Computed values

- low-density amorphous InGaZnO4 (5.24 g/cm³), Zn atom (neighbours O at 1.90 and 2.03 Å; H at 1.57 and 1.91 Å; nearest metal Ga at 3.01 Å; 1.57 Å from the defect) at an O vacancy holding two H (charge 0; as two H on metals; the missing O was bonded to 1 In, 1 Ga and 1 Zn; nearest metals Ga at 1.7 Å, Zn at 1.8 Å, In at 2.7 Å, Zn at 2.8 Å and In at 3.5 Å): HSE06 ΔSCF on r2SCAN geometries (remark: not checked against measurements; a learned potential made the glass) EB(Zn 2p) − ⟨EB(Zn 2p, defect-free film)⟩ 0.09 eV
- amorphous SiO2 with 4.1 OH per nm², band of the O-H stretch of hydrogen-bonded OH bonded to Si (the higher in wavenumber of 2 such; 2 modes per cell) at the reacting site after the step O-H* + SiMe3Cl → O-SiMe3* + HCl, 1.5 nm² cell: PBEsol (remark: not checked against measurements; one small patch, and a learned potential made the glass; the product may have lower forms) infrared intensity per cell for polarization perpendicular to the surface 30 km/mol